Simulation summary

1. Ge2SbAuTe5 (P3m1): GGA-PBEsol (remark: doubtful: it includes the strain energy of another functional's geometry) formation energy from the elements -0.04 eV/atom
2. Hg3Cd3Se2Te4 (P1), aluminum on the mercury site (AlHg) (site 1 of 3), 1 in every 6 substituted: WC (remark: doubtful: it includes the strain energy of another functional's geometry) substitution energy -0.04 eV
3. (100)-oriented NbTaN surface (P4/nmm), 6.3 Å thick: GGA-PBE mean nearest-neighbor separation 2.116 angstrom, film thickness measured between the outermost atomic centers 4.886 angstrom, min. internuclear distance 2.033 angstrom
4. In2MoO6 (P42/mnm), (001) surface, 19.3 Å film: r²SCAN calculated min. direct gap 1.532 eV
5. TiSiC2 (R3m): GGA-PBEsol orientationally averaged effective hole mass (harmonic average) 1.386 m_e, G_Hill 63.83 GPa, Young's modulus (Voigt–Reuss–Hill average) 172.2 GPa, elastic stiffness constant C11 348.9 GPa, elastic stiffness constant C12 114.5 GPa
6. (001)-oriented rutile molybdenum dioxide surface, 7.9 Å thick: GGA-PBEsol average DOS within approximately ±0.2 eV of the Fermi level 0.545 states/eV per atom
7. GaIn3N4 (P3m1), neutral indium vacancy defect (VIn) (site 1 of 3), supercell of 32 atoms: LAK total magnetization of the cell 3 Bohr magnetons, maximum atom-resolved spin moment 0.564 Bohr magnetons
8. TiSnSe4 (P-3m1), Bi substituting for Se (next to 3 Sn), 25% Bi: DFT-LDA average DOS within approximately ±0.4 eV of the Fermi level 0.463 states/eV per atom
9. Al3InZn2O8 (Cm), copper on the zinc site (CuZn) (site 2 of 2), 1 in every 4 substituted: GGA-PBE a-axis lattice constant 17.29 angstrom, lattice constant b 3.170 angstrom, lattice parameter c 5.532 angstrom, average distance from the impurity site to the 4 nearest atoms 1.984 angstrom, volumetric strain based on volume per atom -0.138 %
10. (001)-oriented rock salt tin(II) telluride surface (Fm-3m), 9.4 Å thick: GGA-PBEsol IP 4.12 eV
11. (001)-oriented silicon surface, film thickness: 5.5 Å, termination: H: HSEsol EA 3.18 eV
12. Zr2HfGeO8 (Pm): GGA-PBEsol a-axis lattice constant 6.319 angstrom, lattice constant b 3.925 angstrom, lattice parameter c 9.367 angstrom